First-principles data

one magnesium atom on an unsupported InSe monolayer with one selenium vacancy on the upper side by rev-vdW-DF2 on r²SCAN+rVV10 geometries (remark: not checked against measurements; a trap on the path costs more to leave; from below, a trap on the path costs more to leave; leaving the opening costs more) => barrier to pass through the sheet from where it lands (from above) 0.64 eV, barrier to pass through the sheet from where it lands (from below) 0.87 eV
one Ru atom on free-standing monolayer graphene with a single C vacancy at 6% biaxial stretching by rev-vdW-DF2 on r²SCAN+rVV10 geometries (remark: not checked against measurements; assumes that the spin changes freely; leaving the opening costs more) => barrier to pass through the sheet from where it lands 1.64 eV